Simulation summary

crystal	space group	functional	theoretical band gap [eV]
VCrB<sub>2</sub>	Cm	DFT (LDA)	0.00